DFT results

a-InGaZnO (In:Ga:Zn = 2:3:1), O atom (bonded to 2 In, 1 Ga and 1 Zn; 3.61 Å from the defect) at interstitial H (charge -1; as a hydroxyl; nearest metals Zn at 2.4 Å, Ga at 2.6 Å, In at 2.7 Å, In at 2.8 Å and Ga at 3.0 Å)
functional: LAK on r2SCAN geometries
remark: such values missed their lab check; a learned potential made the glass; it may ionize in a larger cell; metals trap two of the electrons, and in HSE06 such forms are almost never as stable as charge +1
¹⁷O NMR quadrupolar coupling parameter C_Q: 2.18 MHz

single-layer AgLaP2S6 with the CuInP2S6 structure, down-polarized, optimized from a polar initial structure
functional: GGA-PBEsol
remark: not checked against measurements
cell parameter a: 6.322 Å
out-of-plane distance Δz between the two surface atomic planes: 3.33 Å
out-of-plane dipole moment per unit area P_2D (positive upward): -2.54 pC/m
step in the planar-averaged electrostatic potential, upper vacuum minus lower: -0.287 V

single Ti adatom at an A step (with a square microfacet) of Os(0001)
functional: transition-state theory on PBEsol with r2SCAN+rVV10's prefactor
remark: the same calculation in r2SCAN+rVV10 missed its lab check on barriers; the prefactor is assumed, and may be tenfold off
exchange rate per path for step descent at 25 °C: 6.5e-06 s⁻¹
exchange rate per path for step descent at 100 °C: 0.024 s⁻¹
exchange rate per path for step descent at 250 °C: 280 s⁻¹
exchange rate per path for step descent at 400 °C: 51000 s⁻¹

reaction AlH3(N(CH3)3)* → AlH2(N(CH3)3)* + H* on Al-terminated θ-CuAl2(001) precovered with 1.1 hfac per nm², 1.83 nm² cell, hfac: hexafluoroacetylacetonate
functional: optB88-vdW//rev-vdW-DF2
remark: the same calculation in rev-vdW-DF2 missed its lab check on clean surfaces' barriers
energy barrier for the surface reaction from the adsorbed initial state: 0.41 eV
apparent activation barrier, referenced to the gas-phase reactant: -1.57 eV

Mo atom inserted into amorphous WN, relaxation started from the biggest holes in the network, averaged over sites
functional: RPBE on r2SCAN geometries
remark: not checked against measurements; a learned potential made the glass
solution energy with bulk molybdenum as the reference state: 0.22 eV

O vacancy with 2 N in place of 2 O beside it near the interface of amorphous HfO2 on amorphous InGa3Zn2O8, in the amorphous HfO2, 0.2 Å away from interface 1
functional: r²SCAN
remark: one site in one model; a metastable level in HSE06; the glass itself may hold the carrier; a lower electronic state wasn't relaxed; a nearby site is lower; a lower state of another sort isn't counted; includes a wider rearrangement of the stack; the same calculation in HSE06 missed its lab check
Fermi level above the amorphous InGa3Zn2O8 VBM at which charge states +5 and +4 have equal formation energy: 0.65 eV

amorphous In-Ga oxide (In:Ga = 1:2), In atom (bonded to 5 O; 3.06 Å from the defect) at interstitial H (charge -1; as H on metal; nearest metals Ga at 1.6 Å, Ga at 2.0 Å, Ga at 2.9 Å, Ga at 3.0 Å and In at 3.1 Å)
functional: r²SCAN
remark: not checked against measurements; a learned potential made the glass; usually not the lowest form at this charge; without the cell's charged background, about 0.2 eV higher per unit of positive charge; with the core hole its sign may differ
In 1s binding energy shift in the initial-state approximation, relative to the In mean in the pristine film: -0.36 eV
initial-state contribution to the In 1s binding energy shift, referenced to the same atom with no defect present: -0.03 eV

interstitial O near the interface of amorphous SiO2 on amorphous InGaZnO4, 4.7 Å into the amorphous InGaZnO4 from interface 1, bonded to 1 In + 1 O + 1 Zn at charge +2, bonded to 1 Ga + 1 In + 1 Zn at charge -2
functional: r²SCAN
remark: one site in one model; shallow levels aren't counted; its depth differs with its charge
stable charge state at the VBM of amorphous InGaZnO4: 2 e
stable charge state with the Fermi level at the conduction band minimum of a-InGaZnO4: -2 e